Calculated properties

## ScGaO₃ (C2/c), (001) face, 7.9 Å thick film
HSE06 results
average nearest-neighbor distance ⟨d_NN⟩: 1.838 Å
height difference between the highest and lowest nuclei in the film: 6.589 Å
shortest interatomic distance d_min: 1.758 Å

## Zr₃Pd₂Zn (P4mm), In replacing Pd (13-fold site), sublattice concentration 1/8
r2SCAN results
unit-cell parameter a: 3.273 Å
c-axis length: 10.56 Å
mean dopant–neighbour distance over the 13 closest atoms: 3.022 Å
ΔV/V (per-atom volumes): 1.952 %

## Ba4Pd3 (I-43d), neutral Pd vacancy, 28-atom cell
HISS results
near-Fermi-level density of states (DOS, window half-width ≈ 0.4 eV): 0.501 states/eV per atom

## Sc₆GeAs₂Te₃ (P1̄), neutral vacancy on the Te sublattice (site 1 of 2), supercell of 36 atoms
LDA results
near-Fermi-level density of states (DOS, window half-width ≈ 0.4 eV): 0.479 states/eV per atom

## ordered MgSe₀.₂₅Te₀.₇₅ (R3m), Bi replacing Se, sublattice concentration 1/4
r2SCAN+D3(BJ) results
remark: doubtful: it includes the strain energy of another functional's geometry
substitution energy E_sub: 3.48 eV

## WO3 (Pbcn)
PBE0 results
calculated largest energy gap near the Fermi level: 3.611 eV
calculated occupied-unoccupied gap: 3.611 eV
experiment: WO3 (phase not stated): band gap = 2.8 eV (indirect, approximate)

## Nb2Te3 (P21/m)
MS0 results
remark: doubtful: it includes the strain energy of another functional's geometry
formation energy: -0.46 eV per atom

## CuBC₄N₄ (copper(I) tetracyanoborate) (P4̄3m), Mn replacing Cu, sublattice concentration 1/4
r2SCAN results
remark: doubtful: the run may have ended in a false, metastable or unconverged electronic or spin state
substitution energy E_sub: 0.01 eV

## FeWO4Cl (P4/nmm), sheet, 1 layer
rVV10 results
remark: not the ground state
energy of cleavage: 0.48 J m-2

## CsRu₂As₂ (I4/mmm), (101) face, 7.7 Å thick film
r2SCAN+D3(BJ)-ATM results
near-Fermi-level density of states (DOS, window half-width ≈ 0.2 eV): 0.686 states/eV per atom

## EuCo2P2 (I4/mmm), (101) surface, 10.6 Å film
r2SCAN results
near-Fermi-level density of states (DOS, window half-width ≈ 0.2 eV): 0.757 states/eV per atom
spin polarization near the Fermi level: 50.54 %
highest spin magnetic moment among all atomic sites: 6.867 μB

## Co8Pt3 (C2/m)
r2SCAN+rVV10 results
remark: doubtful: it includes the strain energy of another functional's geometry
formation energy: -0.08 eV per atom

## Fe₂NiAs (I4/mmm), (100) face, 3.5 Å thick film
HSE06 results
near-Fermi-level density of states (DOS, window half-width ≈ 0.2 eV): 0.144 states/eV per atom
spin polarization near the Fermi level: -3.20 %
highest spin magnetic moment among all atomic sites: 3.300 μB

## YBiC₃N₆ (R3c)
BEEF-vdW results
remark: doubtful: it includes the strain energy of another functional's geometry
excess enthalpy over a mechanical mixture of R3̄c Y₂C₃N₆ and R3̄c Bi₂C₃N₆: -7.697 meV atom⁻¹

## SnGe₂Si₃C₂ (Cm)
TM results
calculated bandgap: 0.00 eV

## La3In2Ge, (10-10) film, about 9 Å thick (on the ordered crystal's own axes), with Ga for the outermost In
HSE06 results
remark: doubtful: this k-mesh is coarse for a metal
WF: 2.73 eV